{"formula": "Mn2Fe3Ni2", "sg": "I4mm", "xc": "MEAM (force field)", "remark": "without LO-TO splitting", "maximum zone-center phonon frequency (no LO-TO splitting) [cm⁻¹]": 279}